Computed values

* monoclinic HfO2 (P21/c), S on O's site, on the O site with 3 Hf neighbours at a mean 2.08 Å, net spin 0 μB at charge +2 and 1 μB at charge +1: DD-r²SCAN (remark: it has rearranged away from the named sites; a lower electronic state was found; one charge is never the lowest (negative U); such values missed their lab check) vertical emission energy if radiative (electron capture at charge +2) 1.34 eV, vertical photoionization energy (electron release from charge +1) 6.17 eV